{"compound": "high-temperature trivanadium pentoxide", "space_group": "#15", "measured": "V3O5 (low-temperature phase, P2/c): density = 4.72 g/cm³ (298 K, calculated from X-ray cell)", "method": "r2SCAN meta-GGA", "theoretical density [g/cm^3]": 4.78, "energy relative to competing phases [meV per atom]": -4, "cohesive energy per atom [eV per atom]": 6.19, "DOS(E_F) [per eV per atom]": 0.44}
{"compound": "Nb2 Ni1 Os5", "space_group": "#38", "method": "r2SCAN meta-GGA", "theoretical density [g/cm^3]": 17.10, "cohesive energy per atom [eV per atom]": 7.39, "DOS(E_F) [per eV per atom]": 0.88}
{"compound": "Ag2 Cu1 F4", "space_group": "#64", "method": "r2SCAN meta-GGA", "theoretical density [g/cm^3]": 6.17, "cohesive energy per atom [eV per atom]": 3.30}
{"compound": "rock-salt KBr", "space_group": "Fm-3m", "measured": "density = 2.75 g/cm³ (cubic, specific gravity), cohesive energy = 142 kcal/mol (six-coordinate structure)", "method": "GGA-PBE", "theoretical density [g/cm^3]": 2.62, "energy relative to competing phases [meV per atom]": -1153, "cohesive energy per atom [eV per atom]": 2.89}
{"compound": "Hg1 Mn1 O6 V2", "space_group": "#139", "method": "r2SCAN+U", "theoretical density [g/cm^3]": 2.95, "energy relative to competing phases [meV per atom]": 87}
{"compound": "F5 O1 V2", "space_group": "#1", "method": "r2SCAN+rVV10", "theoretical density [g/cm^3]": 3.72, "energy relative to competing phases [meV per atom]": -2, "cohesive energy per atom [eV per atom]": 5.33}
{"compound": "At1 F6 Tl1", "space_group": "#67", "method": "r2SCAN meta-GGA", "theoretical density [g/cm^3]": 6.35, "energy relative to competing phases [meV per atom]": -83}
{"compound": "Ag1 F1 Sr1 Te1", "space_group": "#129", "method": "r2SCAN meta-GGA", "theoretical density [g/cm^3]": 6.24, "energy relative to competing phases [meV per atom]": -16, "cohesive energy per atom [eV per atom]": 4.11}
{"compound": "Ge1 Pt1 Th1", "space_group": "#109", "system": "ISPIN = 1", "method": "r2SCAN meta-GGA", "theoretical density [g/cm^3]": 12.51, "cohesive energy per atom [eV per atom]": 6.34, "DOS(E_F) [per eV per atom]": 0.671}
{"compound": "N2 S1 U3", "space_group": "#164", "method": "r2SCAN meta-GGA", "theoretical density [g/cm^3]": 12.78, "energy relative to competing phases [meV per atom]": 61, "cohesive energy per atom [eV per atom]": 6.36, "DOS(E_F) [per eV per atom]": 0.74}
{"compound": "B2 Lu1 Ni2", "space_group": "#139", "method": "r2SCAN meta-GGA", "theoretical density [g/cm^3]": 9.73, "energy relative to competing phases [meV per atom]": 46, "cohesive energy per atom [eV per atom]": 5.75, "DOS(E_F) [per eV per atom]": 0.62}
{"compound": "Au1 Bi1 Rb6 Te1", "space_group": "#44", "method": "r2SCAN+rVV10", "theoretical density [g/cm^3]": 3.79, "energy relative to competing phases [meV per atom]": 69, "cohesive energy per atom [eV per atom]": 2.15}
{"compound": "stannite-type copper manganese tin sulfide", "measured": "density = 4.38 g/cm³ (tetragonal)", "method": "r2SCAN meta-GGA", "theoretical density [g/cm^3]": 4.38, "energy relative to competing phases [meV per atom]": 6, "cohesive energy per atom [eV per atom]": 3.86}
{"compound": "CsCl-type iron monosilicide", "measured": "FeSi (cubic, P213): density = 6.09 g/cm³ (theoretical density)", "method": "r2SCAN+rVV10", "theoretical density [g/cm^3]": 6.91, "energy relative to competing phases [meV per atom]": -26, "cohesive energy per atom [eV per atom]": 5.17, "DOS(E_F) [per eV per atom]": 0.13}
{"compound": "Ba1 Co2 O6 Th1", "space_group": "#11", "method": "r2SCAN+U", "theoretical density [g/cm^3]": 8.26}
{"compound": "Hf1 Sb5 U3", "space_group": "#193", "method": "r2SCAN+rVV10", "theoretical density [g/cm^3]": 10.71, "cohesive energy per atom [eV per atom]": 4.98, "DOS(E_F) [per eV per atom]": 0.61}
{"compound": "Al3 Pt1 Sc2", "space_group": "#166", "method": "r2SCAN meta-GGA", "theoretical density [g/cm^3]": 5.87, "cohesive energy per atom [eV per atom]": 4.96, "DOS(E_F) [per eV per atom]": 0.666}
{"compound": "C3 Nb2", "space_group": "#220", "method": "r2SCAN meta-GGA", "theoretical density [g/cm^3]": 7.18, "energy relative to competing phases [meV per atom]": 632, "cohesive energy per atom [eV per atom]": 7.02, "DOS(E_F) [per eV per atom]": 0.56}
{"compound": "F12 Na5 Ni2", "space_group": "#5", "method": "r2SCAN+U", "theoretical density [g/cm^3]": 3.18, "energy relative to competing phases [meV per atom]": 32}
{"compound": "SrNi5Si3", "space_group": "Cmcm", "method": "r2SCAN meta-GGA", "theoretical density [g/cm^3]": 6.12, "energy relative to competing phases [meV per atom]": -44, "cohesive energy per atom [eV per atom]": 4.93, "DOS(E_F) [per eV per atom]": 0.44}
{"compound": "Cd1 Cl4 I2 Tc1", "space_group": "#2", "method": "r2SCAN+rVV10", "theoretical density [g/cm^3]": 4.62, "cohesive energy per atom [eV per atom]": 2.87}
{"compound": "As1 Mn1 Tl1", "space_group": "#129", "method": "GGA-PBE", "theoretical density [g/cm^3]": 7.58, "energy relative to competing phases [meV per atom]": 54, "cohesive energy per atom [eV per atom]": 3.07, "DOS(E_F) [per eV per atom]": 0.26}
{"compound": "B4 Na1 O8 Sm1", "space_group": "#18", "method": "r2SCAN meta-GGA", "theoretical density [g/cm^3]": 3.66, "energy relative to competing phases [meV per atom]": 40}
{"compound": "Nb2Rh6B", "space_group": "R-3m", "method": "r2SCAN meta-GGA", "theoretical density [g/cm^3]": 10.86, "cohesive energy per atom [eV per atom]": 6.27, "DOS(E_F) [per eV per atom]": 0.502}